Computed values

Calculations on a complex of a substitutional chlorine impurity at the oxygen site and a substitutional aluminum impurity at the zirconium site in baddeleyite (ZrO2) (charge -1, spin 1/2, on the O site with 3 Zr at a mean 2.09 Å, about C1 symmetry, nucleus: Zr with 7 O at 2.05 to 2.30 Å, 3.29 Å from the atom with the most spin) with r2SCAN on HSE06 geometries (remark: hardly checked against measurements for such a metal; much of the isotropic part may be the PAW potential's error; the isotropic part is numerically unsure by about 3 MHz; the orbital term is left out, and may be large; the isotropic part lacks core polarization; in a test radical the isotropic part was over 25% off the all-electron value) yield a ⁹¹Zr isotropic hyperfine coupling constant of 9.18 MHz.